YOI (P4/nmm) by r2SCAN+rVV10 → average volume per atom 23.6 Å^3/atom